With v2-sregTM, we obtain for the (100) surface of Co2RuTa in I4/mmm (3.7 Å film) a total magnetic moment per atom of 0.58 μB/atom.